Computed values

Task: estimate the harmonic transition-state theory on rev-vdW-DF2 result for the surface reaction in which Ir(cod)(Cp)* splits into Ir(cyclo[CCHCHCHCH])(cod)* and H* on an Ir(111) slab (cod: 1,5-cyclooctadiene) (remark: this method missed its lab check on barriers; an adsorbate's ring lies on the surface, and has nearly left its metal; the barrier may be too low, as DFT didn't follow the whole path).
Answer: log₁₀(k_−1/s⁻¹), reverse step, per site with θ = 1 for each reacting adsorbate, T = 300 °C -11.5

Task: estimate the harmonic transition-state theory on rev-vdW-DF2 result for the reaction Ru(dmbd)(CO)2* → Ru(dmbd)(CO)* + CO* on Ru(10-15) (dmbd: 2,3-dimethylbutadiene) (remark: this method missed its lab check on barriers; the path may not begin at the reactant's pose; no saddle, as the path falls straight to the products).
Answer: log₁₀(k_−1/s⁻¹), reverse step, per site with θ = 1 for each reacting adsorbate, T = 300 °C 12.7